First-principles data

MoMnCo<sub>21</sub>B<sub>6</sub> in F-43m by DFT-r2SCAN => calculated band gap 0.00 eV